Crystal; Space group; Method; Result
PuLa2Rb3Te6; #12; r2SCAN+rVV10; "Pu spin moment magnitude (with SOC) 4.80 μB; spin contribution to the total magnetic moment with SOC 4.87 μB per formula unit"
AmLi5O6; #12; DFT (r2SCAN); "Am spin moment magnitude (with SOC) 0.21 μB; O spin moment magnitude (with SOC) 0.01 μB; spin contribution to the total magnetic moment with SOC 0.35 μB per formula unit"